Computed values

formula & space group & case & functional & remark & result \\
\hline
scheelite-type BaWO4 & I41/a & +3% biaxial strain in the (001) plane, other dimensions held & PET-OMat-S (machine-learned potential) & - & strain energy 11.88 meV/atom; ⟨σ_∥⟩ (tension positive) 3.259 GPa \\
In3Ga2P4As & Imm2 & -0.5% biaxial strain in the (001) plane & r2SCAN+rVV10 & - & strain energy 0.401 meV/atom; ⟨σ_∥⟩ (tension positive) -0.545 GPa \\
hexagonal close-packed aluminum & - & ε_[0001] = +1.6%, uniaxial & GGA-PBEsol & doubtful & strain energy 1.762 meV/atom \\
δ-AuSn & P63/mmc & +2.4% biaxial strain in the (0001) plane, other dimensions held & vdW-DF & doubtful & strain energy 9.787 meV/atom \\
tetragonal MgCu4P2 & P42/mnm & (001) biaxial strain, ε = -2.4% & SevenNet-0 (machine-learned potential) & - & strain energy 6.391 meV/atom; ⟨σ_∥⟩ (tension positive) -3.190 GPa \\
stannite Cu2HgSnS4 & - & ε_[100] = -2.4%, uniaxial & r²SCAN & - & strain energy 1.549 meV/atom; uniaxial stress σ (positive in tension) -0.945 GPa \\
tetragonal In4N2PAs & I-4 & (001) biaxial strain, ε = +1.5% & PET-OMAD-S (machine-learned potential) & - & strain energy 2.560 meV/atom; ⟨σ_∥⟩ (tension positive) 1.375 GPa \\
triclinic MgHgSn2As3P & P1 & (001) biaxial strain, ε = +1.5% & LDA & - & strain energy 2.599 meV/atom; ⟨σ_∥⟩ (tension positive) 1.048 GPa \\
orthorhombic TiNiGe & Pnma & (001) biaxial strain, ε = +0.75% & r²SCAN & - & strain energy 1.380 meV/atom; ⟨σ_∥⟩ (tension positive) 2.138 GPa \\
zinc-blende BeS & F-43m & -1% biaxial strain in the (111) plane & PET-OMat-S (machine-learned potential) & - & strain energy 2.055 meV/atom; ⟨σ_∥⟩ (tension positive) -2.316 GPa \\
orthorhombic Li2HgSiSe2Te2 & Fmm2 & strained +3.6% in shear between [010] and [100] & GGA-PBEsol & - & strain energy 0.871 meV/atom; shear stress 0.293 GPa \\
monoclinic TeSe2 & C2 & ε_[010] = +0.8%, uniaxial & optB86b-vdW & doubtful: it relaxed to a cell whose proportions differ from the given one's by over 8% & strain energy 0.116 meV/atom; uniaxial stress σ (positive in tension) 0.221 GPa \\
monoclinic PbSi5 & C2/m & (001) biaxial strain, ε = +1.2% & GGA-PBEsol & - & strain energy 3.262 meV/atom; ⟨σ_∥⟩ (tension positive) 1.896 GPa \\
CsKBrI & R3m & +2% uniaxial strain along [0001] & PBEsol+D3 & - & strain energy 0.630 meV/atom; uniaxial stress σ (positive in tension) 0.245 GPa \\
rhombohedral Sr2AsCl & R-3m & (0001) biaxial strain, ε = +3% & r²SCAN & - & strain energy 11.47 meV/atom; ⟨σ_∥⟩ (tension positive) 1.892 GPa \\
orthorhombic Cs2Sn2Cl5I & Amm2 & (001) biaxial strain, ε = -2% & GGA-PBEsol & - & strain energy 5.295 meV/atom; ⟨σ_∥⟩ (tension positive) -1.243 GPa \\
rhombohedral InGaNAs & R3m & -3% equibiaxial strain in (0001), other strain components zero & r2SCAN+D4 & - & strain energy 23.69 meV/atom; ⟨σ_∥⟩ (tension positive) -7.165 GPa \\
ferroelectric lithium niobate & R3c & strained +3.6% in shear between [0001] and [1-100] & GGA-PBEsol & - & strain energy 2.484 meV/atom; shear stress 2.107 GPa \\
Al5PSb4 & I-4 & -1.2% biaxial strain in the (001) plane & r²SCAN & - & strain energy 2.451 meV/atom; ⟨σ_∥⟩ (tension positive) -1.211 GPa \\
CuPt-ordered InAlP2 & - & -3% equibiaxial strain in (0001), other strain components zero & SCAN+rVV10 & - & strain energy 27.25 meV/atom; ⟨σ_∥⟩ (tension positive) -6.667 GPa \\
rock salt tin selenide & - & ε_[111] = -4.5%, uniaxial & LDA & - & strain energy 8.393 meV/atom; uniaxial stress σ (positive in tension) -2.212 GPa \\
Ag3AlGa2O6 & C2/m & +1% uniaxial strain along [001] & r²SCAN & - & strain energy 0.581 meV/atom; uniaxial stress σ (positive in tension) 1.639 GPa \\
tetragonal Fr2RbH3 & I4/mmm & (100) biaxial strain, ε = -2% & SG4 & - & strain energy 1.879 meV/atom; ⟨σ_∥⟩ (tension positive) -0.461 GPa \\
tetragonal Al4AsSb3 & P-4m2 & uniaxially strained by +2% along [100], zero transverse strain & LDA & - & strain energy 3.654 meV/atom; uniaxial stress σ (positive in tension) 2.114 GPa \\